Calculated properties

tetragonal HfSnSi2O8 [I-4m2, No. 119], -2.4% (001) biaxial strain / DFT (PBEsol) / strain energy E_s 15.47 meV atom⁻¹ / mean biaxial stress (tension positive) -9.896 GPa
orthorhombic CrB (chromium monoboride) [Cmcm, No. 63], +0.8% (001) biaxial strain / SevenNet-l3i5 (machine-learned potential) / strain energy E_s 1.555 meV atom⁻¹ / mean biaxial stress (tension positive) 3.693 GPa
MgAl2S2Se2 [I41md], +2.4% biaxial strain in the (001) plane / DFT (PBEsol) / strain energy E_s 5.038 meV atom⁻¹ / mean biaxial stress (tension positive) 1.658 GPa
trigonal Sb8Se3Te [P3m1, No. 156], under biaxial strain of -3.6% in the (0001) plane, other dimensions fixed / DFT (PBEsol) / strain energy E_s 28.34 meV atom⁻¹ / mean biaxial stress (tension positive) -4.857 GPa